Q: What does ωB97M-V//r2SCAN+rVV10 give for the ligand transfer F* + SiCl3(CH3) → Cl* + SiFCl2(CH3), which hands Cl to a top Si atom (originally bonded to 3 O and 1 F) on amorphous-phase SiO₂, θ(F) = 4.1 nm⁻² (in-plane supercell area: 1.45 nm2) (remark: r2SCAN+rVV10 missed its lab check on barriers; one patch of a glass that a learned potential made; the surface is metastable, as it has a lower form)?
A: The activation energy from the adsorbed state is 1.98 eV, the transition-state energy relative to the separated reactants is 1.44 eV, the reverse barrier from the adsorbed products is 1.74 eV and the effective barrier including desorption, defined as the largest rise from any state to a later state is 1.98 eV.

Q: What does RPBE//r2SCAN+rVV10 give for the etch step Br2(g) → Br (on a further Ge) + Br (on a further Ge), with the surface's Ge-Ge and Ge-Ge parted, and Ge-F formed, and Ge-F parted (the first reaction of Br2 near the Ge-Ge back bond of (*Ge)GeF3; once the site has reacted with 2 F2) on Ge(111) with one F on each top Ge atom (in-plane supercell area: 1.25 nm2) (remark: r2SCAN+rVV10 missed its lab check on barriers; an adsorbed atom starts beneath the surface; another bond may react more easily)?
A: The activation energy from the adsorbed state is 0.94 eV, the transition-state energy relative to the separated reactants is 1.58 eV, the energy barrier for the back reaction is 1.35 eV and the overall energy barrier (largest energy rise from any state to any later state) is 1.58 eV.

Q: What does rev-vdW-DF2//r2SCAN+rVV10 give for the etch step (*Si)2(*SiH)SiH → the surface without it + SiH2(g) (SiH2 leaving, with its neighbour's H) on Si(100)-(2×1), with one H on each dimer atom (1.18 nm² cell) (remark: r2SCAN+rVV10 missed its lab check on barriers; for the first to leave a perfect terrace; the products lie above the transition state; the saddle covers only part of the step)?
A: The E_act is 2.56 eV and the overall reaction barrier, taken as the greatest climb from any state to a later one on the energy profile including desorption is 6.13 eV.